formula; symmetry; case; functional; result
ordered GeS0.5Se0.5; Pmc21, No. 26; -; rVV10; hole effective mass mh* harmonically averaged over directions 0.552 m0
NbN; I41md; (110) surface, 6.2 Å film; PBE; "mean nearest-neighbor separation 2.134 angstrom; slab thickness d between the centres of the outermost atoms 5.006 angstrom; closest atom–atom distance 2.109 angstrom"